DFT results

- BeCN2 in Amm2: DFT-HSE06 (remark: or more) HSE06 hole effective mass along the heaviest direction 50 m0
- Li₂TiO₂ in R3m, no. 160: DFT-HSE06 (remark: or more) HSE06 hole effective mass along the heaviest direction 50 m0, smallest HSE06-calculated vertical energy distance from the hole band to the next band near the VB edge 3.00 eV
- Ba₄Sr₄PbFe₄Hf₂O₁₆Br₆ in P4̄m2, no. 115, carriers: holes: DFT-HSE06 (remark: or more, without spin-orbit coupling) HSE06 hole effective mass along the heaviest direction 50 m0
- Au3Cr7O12 in P63/mcm, carriers: holes: DFT-HSE06 (remark: or more, without spin-orbit coupling) HSE06 hole effective mass along the heaviest direction 50 m0
- BePt₂S₃ in I4̄m2, no. 119, carriers: both: DFT-HSE06 (remark: or more) HSE06 hole effective mass along the heaviest direction 50 m0
- Zn₅Ga₅SbAs₄S₅ in Pmm2, no. 25, carriers: holes: DFT-HSE06 (remark: or more) HSE06 hole effective mass along the heaviest direction 50 m0
- silicon carbide in P3̄m1, no. 164: DFT-HSE06 (remark: or more) HSE06 hole effective mass along the heaviest direction 50 m0
- infinite-layer SrCuO₂: DFT-HSE06 (remark: or more, without spin-orbit coupling) HSE06 hole effective mass along the heaviest direction 50 m0
- HfNbWO₆(AsO₄) in P2, no. 3, carriers: holes: DFT-HSE06 (remark: or more) HSE06 hole effective mass along the heaviest direction 50 m0